According to r2SCAN meta-GGA, Mg₃Au₄Ga₇ (space group C2/m) has a minimum Au–Ga interatomic distance of 2.50 Å, a shortest Ga–Ga bond length of 2.76 Å and a minimum Mg–Au interatomic distance of 2.87 Å. According to r²SCAN+rVV10, C₃H₈N₂O₆Zn (space group P2₁2₁2₁) has a minimum N–H interatomic distance of 1.02 Å, a minimum H–C interatomic distance of 1.10 Å, a minimum C–O interatomic distance of 1.25 Å and a minimum Zn–O interatomic distance of 2.05 Å. At the r2SCAN meta-GGA level, La₂Ru₂Ir₃B₄ (space group Fmmm) shows a minimum Ir–B interatomic distance of 2.15 Å, a minimum Ru–B interatomic distance of 2.19 Å and a minimum La–Ir interatomic distance of 3.12 Å. At the r2SCAN meta-GGA level, V₃WMo (space group C2/m) shows a shortest Mo–Mo bond length of 2.60 Å, a minimum V–W interatomic distance of 2.60 Å and a minimum V–Mo interatomic distance of 2.62 Å.